Calculated properties

With DFT-r2SCAN, we obtain for Tl2Mg12Cd4InAlSe18 (Pm) a bulk elastic modulus of 45 GPa.
With DFT-r2SCAN, we obtain for Mo2AlC (No. 187) a bulk elastic modulus of 218 GPa.
Calculations on Ti4V4Re2O25 (No. 2) with r2SCAN+rVV10 yield a bulk elastic modulus of 23 GPa.
Calculations on ordered In0.5Ga0.5N (No. 26) with r2SCAN+rVV10 yield a bulk elastic modulus of 169 GPa.
With r2SCAN+U, we obtain for Mg3Ni4O8 (No. 166) a bulk elastic modulus of 172 GPa.
Calculations on Ga11AlO18 (No. 143) with DFT-r2SCAN yield a bulk elastic modulus of 237 GPa.
Calculations on NiTi17N18 (No. 123) with DFT-r2SCAN yield a bulk elastic modulus of 294 GPa.
Calculations on Cs2P2S6 (Immm) with DFT-r2SCAN yield a bulk elastic modulus of 9 GPa.
With r2SCAN+rVV10, we obtain for SnP2O7 (P-1) a bulk elastic modulus of 45 GPa.
With DFT-r2SCAN, we obtain for ScSe (No. 194) a bulk elastic modulus of 87 GPa.
Calculations on NbTe4 (No. 130) with r2SCAN+rVV10 yield a bulk elastic modulus of 42 GPa.
With DFT-r2SCAN, we obtain for TlTiSbO6 (No. 149) a bulk elastic modulus of 153 GPa.
Calculations on LiLa2AgTe4 (No. 81) with r2SCAN+rVV10 yield a bulk elastic modulus of 41 GPa.
Calculations on Ta4MoC5 (No. 87) with DFT-r2SCAN yield a bulk elastic modulus of 337 GPa.
Calculations on ordered TiGe0.125Si0.875 (No. 2) with DFT-r2SCAN yield a bulk elastic modulus of 152 GPa.
Calculations on Ti6Fe5In2 (No. 139) with DFT-r2SCAN yield a bulk elastic modulus of 104 GPa.
With r2SCAN+rVV10, we obtain for ordered ZnSn0.5Si0.5As2 (No. 82) a bulk elastic modulus of 71 GPa.
With r2SCAN+rVV10, we obtain for CaMgSi2N4 (Pc) a bulk elastic modulus of 166 GPa.
With r2SCAN+D4, we obtain for HfSiTe (No. 164) a bulk elastic modulus of 47 GPa.
Calculations on RuPtGa3 (No. 107) with DFT-r2SCAN yield a bulk elastic modulus of 182 GPa.
Calculations on CuSi2P3 (No. 9) with DFT-r2SCAN yield a bulk elastic modulus of 105 GPa.
With DFT-r2SCAN, we obtain for Lu2O2(CO3) (No. 63) a bulk elastic modulus of 151 GPa.
Calculations on Ta2InC (No. 194) with DFT-r2SCAN yield a bulk elastic modulus of 188 GPa.
Calculations on GeTa4Mo4Se15 (No. 8) with DFT-r2SCAN yield a bulk elastic modulus of 33 GPa.